Computed values

MgZr5Zn4 (P4/mmm), (101) surface, 9.7 Å film | r²SCAN+SOC (remark: doubtful: it includes the strain energy of another functional's geometry) | γ_surf: 1.80 J/m²